* interstitial H2 in low-density a-InGaZnO4 (4.75 g/cm³): HSE06 hybrid DFT (remark: a learned potential made the glass; not checked against measurements) standard deviation over sites beside voids of the lowest single-hop barrier (charge 0, from H2 to one H on metal and a hydroxyl) 0.08 eV